Computed values

[r2SCAN on HSE06 geometries] monoclinic HfO2 (space group P21/c), Nb on Hf's site next to Zr on Hf's site, charge 0, spin 1/2, about C1 symmetry, nucleus: Hf with 7 O at 2.05 to 2.25 Å, 3.45 Å from the atom with the most spin: net spin within the atom's Voronoi cell = 0.005 electrons
[HSE06] 4H-SiC, complex of an Al dopant on a Si site and a F dopant on a C site (Al_Si–F_C), 4H polytype, charge +1, spin 1/2, on the hexagonal site of Si and the quasi-cubic site of C, about Cs symmetry, nucleus: F with 1 Si at 1.77 Å and 1 Al at 1.95 Å, part of the defect, 2.48 Å from the atom with the most spin (remark: this charge is never the stable one): net spin within the atom's Voronoi cell = 0.123 electrons, Ns↑ − Ns↓ in the atom's PAW sphere = 0.016 electrons, atomic p spin population ρp (PAW sphere) = 0.022 electrons